DFT results

SrCoCuGe2 (I-4m2) | r2SCAN meta-GGA | density of states within about 0.2 eV of the Fermi energy: 0.392 states/eV per atom | electron spin polarization in an energy window around EF: -9.32 % | largest single-site spin moment (m_max): 1.615 μ_B
CaSn2Bi2 (R-3m), -3% biaxial strain in the (10-10) plane | DFT-LDA | density of states within about 0.2 eV of the Fermi energy: 0.091 states/eV per atom | strain-induced change in total energy: 12.96 meV per atom | average in-plane normal stress (+ tensile, − compressive): -2.344 GPa
Ni2Co3Ru5 (Amm2), Amm2 order with 30% unlike pairs | DFT (PBEsol) (remark: doubtful: the average over energy may be far from the value at the Fermi level itself, and can even change the other way) | density of states within about 0.2 eV of the Fermi energy: 1.294 states/eV per atom
CaCoNiGa2 (P42/mmc), on the lattice of CaCoNiSi2 | DFT-LDA | density of states within about 0.2 eV of the Fermi energy: 0.530 states/eV per atom
Zr2S (P63/mmc), at 2.5 GPa | OFR2 | density of states within about 0.2 eV of the Fermi energy: 0.414 states/eV per atom
corundum-type V2O3 (R-3c) | SCAN+rVV10 | density of states within about 0.2 eV of the Fermi energy: 0.420 states/eV per atom | electron spin polarization in an energy window around EF: 100 % | largest single-site spin moment (m_max): 1.889 μ_B; vs experiment: ordered moment = 1.2 μB (for V)
TaMoS2Se2, sheet, +2% uniaxial strain along a shortest lattice vector | DFT (PBEsol) | density of states within about 0.2 eV of the Fermi energy: 0.538 states/eV per atom | strain-induced change in total energy: 4.170 meV per atom | uniaxial membrane stress (negative in compression): 2.096 N/m
Cd4SSe2Te (P4/mmm), at 4.5 GPa | WC | density of states within about 0.2 eV of the Fermi energy: 0.208 states/eV per atom
CoTi3Cu4 (P4mm), +5.4% shear strain between [110] and [001] | EV93 | density of states within about 0.2 eV of the Fermi energy: 1.038 states/eV per atom
NbSbTe (P4/nmm), on the lattice of PuSbTe | HSE06 hybrid DFT | density of states within about 0.2 eV of the Fermi energy: 0.534 states/eV per atom
Sc2InTe (P63/mmc), on the lattice of Sc2InSe | r2SCAN meta-GGA | density of states within about 0.2 eV of the Fermi energy: 0.570 states/eV per atom | arithmetic mean of the Voigt and Reuss shear moduli: 41.06 GPa | E_Hill: 108.5 GPa | c11: 129.0 GPa | c12: 72.20 GPa | c13: 92.38 GPa
Y3GeC (Pm-3m), on the lattice of Y3SnC | TM | density of states within about 0.2 eV of the Fermi energy: 0.466 states/eV per atom
BaPbAu2As2 (P-3m1), +1.6% biaxial strain in the (11-20) plane | DFT (PBEsol) | density of states within about 0.2 eV of the Fermi energy: 0.177 states/eV per atom | strain-induced change in total energy: 3.571 meV per atom | average in-plane normal stress (+ tensile, − compressive): 1.484 GPa
Mg2LiCd3Cu2 (C222) | HSE06 hybrid DFT | density of states within about 0.2 eV of the Fermi energy: 0.227 states/eV per atom
ZnLa2C2 (I4/mmm) | AM05 | density of states within about 0.2 eV of the Fermi energy: 0.307 states/eV per atom
CoAl2 (Fm-3m) | DFT-LDA | density of states within about 0.2 eV of the Fermi energy: 0.608 states/eV per atom | mean magnitude of the group velocity on the Fermi surface: 5.791 10⁵ m/s | arithmetic mean of the Voigt and Reuss shear moduli: 55.47 GPa | E_Hill: 146.1 GPa | c11: 215.8 GPa | c12: 91.96 GPa